Calculated properties

crystal, symmetry, system, functional, result
rhombohedral KNbO3, -, "Br_O center, 1 in every 21 substituted", mTASK, calculated largest spacing between adjacent energy levels near the Fermi level 2.564 eV; calculated highest occupied to lowest unoccupied eigenvalue gap 0.000 eV
TaNbMo2C2, "P3m1, #156", "Zr_Ta center, 1 in every 4 substituted", LDA, average DOS within approximately ±0.4 eV of the Fermi level 0.394 states/eV per atom